{"compound": "CH2CH* → CH2C* + H* on Al/Cu-terminated η2-CuAl(001) (axes b < c < a)", "method": "RPBE//rev-vdW-DF2", "activation barrier from the adsorbed reactant [eV]": 1.59}
{"compound": "reaction HfHCpCl* → HfCpCl* + H* on Hf/N-terminated HfN(100)", "method": "RPBE//rev-vdW-DF2", "activation barrier from the adsorbed reactant [eV]": 1.00}